Computed values

NbTiO₄ (P2₁/c)
functional: DFT (PBEsol)
formation energy: -2.88 eV/atom

ordered Sn₀.₅Ge₀.₅Te (P4/mmm)
functional: DFT (r2SCAN)
formation energy: -0.10 eV/atom

Mn₅NiSnGe (Amm2)
functional: TPSS
remark: doubtful: it includes the strain energy of another functional's geometry
formation energy: -0.03 eV/atom

NbWCo6 (P-6m2), spins ferromagnetic
functional: DFT (PBEsol)
remark: doubtful: it includes the strain energy of another functional's geometry
formation energy: -0.18 eV/atom

Mg₂LiSc₃In₂ (P-4m2)
functional: optB88-vdW
remark: doubtful: it includes the strain energy of another functional's geometry
formation energy: -0.28 eV/atom

Li₂NbSbO₆ (R3)
functional: DFT (PBEsol)
formation energy: -2.10 eV/atom

TaHf₂C₂Si (P3m1)
functional: rev-vdW-DF2
remark: doubtful: it includes the strain energy of another functional's geometry
formation energy: -0.89 eV/atom

ordered Hf₀.₅Zr₀.₅B (Pmc2₁)
functional: PET-MAD-S 1.6 (machine-learned potential)
formation energy: -0.85 eV/atom

Be₂SeSO₂ (R3m)
functional: DFT (PBEsol)
formation energy: -0.68 eV/atom

Na2TaNbO6 (Amm2)
functional: DFT (PBE)
formation energy: -2.57 eV/atom

ZrHfH2 (Pmm2)
functional: DFT (PBE)
formation energy: -0.41 eV/atom

Au₃Ag₃Sn₂ (P-6m2)
functional: DFT-LDA
remark: doubtful: it includes the strain energy of another functional's geometry
formation energy: -0.05 eV/atom